First-principles data

Crystal  Method  Remark  Result
Ni_W-V_S defect pair in a free-standing 2H-WS2 monolayer  HSE06 hybrid DFT  a hybrid suits the metal reservoir poorly; not checked against measurements  formation energy when neutral (from fcc Ni, bcc W and α-S) 5.94 eV
Si on Mo's site beside a vacancy of S in free-standing monolayer 2H-MoS2  rev-vdW-DF2  a lower bound, as the guest's own compounds aren't counted; not checked against measurements  neutral defect formation energy (Mo-rich, Si from diamond-structure Si) 3.92 eV; neutral defect formation energy (S-rich, Si from diamond-structure Si) 2.58 eV
substitutional S on one Se site with an adjacent Se vacancy on the opposite side of free-standing monolayer 2H-WSe2  HSE06 hybrid DFT  not checked against measurements  neutral defect formation energy, μ_S from α-S, μ_Se from solid Se 2.44 eV
pair of oxygen atoms replacing neighboring tellurium atoms on opposite faces of a free-standing 2H-phase MoTe2 monolayer  r²SCAN+rVV10  not checked against measurements  formation enthalpy of the neutral defect with respect to O2(g) and Te(s) -4.09 eV